{"formula": "a single Rh adatom at a B step (with a triangular microfacet), with Mn in every second site of its edge, of Rh(111)", "xc": "r2SCAN+rVV10", "remark": "the adatom is metastable, as it's lower once it enters or rearranges the surface; the added element's arrangement is assumed", "energy change for attachment to the step from the lower terrace, relative to the terrace site [eV]": -0.862}
{"formula": "one adsorbed Cu atom at a step along the close-packed direction of Cu(100) with an alternating Cu–Co edge", "xc": "RPBE", "remark": "the added element's arrangement is assumed", "energy change for attachment to the step from the lower terrace, relative to the terrace site [eV]": -0.359}
{"formula": "one adsorbed Mo atom at a step along the close-packed direction of Mo(110) with an alternating Mo–Si edge", "xc": "r2SCAN+rVV10", "remark": "the adatom is metastable, as it's lower once it enters or rearranges the surface; the slab's magnetism may be an artefact; the added element's arrangement is assumed", "energy change for attachment to the step from the lower terrace, relative to the terrace site [eV]": -0.396}